compound	symmetry	method	remark	result
intermetallic W$_4$Cr$_9$	R-3m	DFT-r2SCAN	doubtful: the reference from which the result counts may be unsound	heat of formation 0.28 eV atom⁻¹
intermetallic Co$_3$Ru$_2$	P4/mmm	PBEsol+DMFT	-	max. long-lived d moment (PM state) 0.904 μB; highest instantaneous on-site magnetic moment of the d electrons 1.639 μB; QP mass enhancement 1.948
C10H20MgO12	P-1	PET-OMat-S+D3(BJ) (machine-learned potential)	without LO-TO splitting	highest phonon wavenumber at q = 0 (without LO–TO splitting) 3510 1/cm
Cd5Mg2Se7	R3m	PET-MAD-S 1.6 (machine-learned potential)	-	heat of formation -0.96 eV atom⁻¹